First-principles data

When Sr4Cu4SOSe2F4 (I4mm) is calculated with AM05 (remark: doubtful: it includes the strain energy of another functional's geometry), the E_mix (ref. Sr₂Cu₂SSeF₂ and Sr₂Cu₂OSeF₂, both P4mm) is 1.389 meV per atom.